With LDA, we obtain for a Ni-on-Mg substitution in post-perovskite MgGeO₃ (1 in 6) a total magnetic moment per cell of 2 μ_B and a highest spin moment of any atom of 1.503 μ_B.

Calculations on the neutral Sc vacancy (site 4 of 5) in rhombohedral YSc₅InN₇ (R3m) (42-atom cell) with r2SCAN+rVV10 (remark: doubtful: the moment doesn't fit the electron count, so bands are partly filled on this k-mesh) yield a total magnetic moment per cell of 2.125 μ_B and a highest spin moment of any atom of 0.290 μ_B.

With r2SCAN, we obtain for a Ga-on-Co substitution in monoclinic CoB₂O₄ (C2/c) (12.5% Ga) (remark: not the ground state) a total magnetic moment per cell of 20 μ_B and a highest spin moment of any atom of 2.626 μ_B.

With MGGAC, we obtain for a Ba-on-K substitution (site 3 of 3) in trigonal K₂SO₃ (P-3m1) (1 in 12) a total magnetic moment per cell of 1.002 μ_B and a highest spin moment of any atom of 0.101 μ_B.